[PET-MAD-S 1.6 (machine-learned potential)] SrCa2MoN4 (space group Pmn21): bulk modulus K = 80 GPa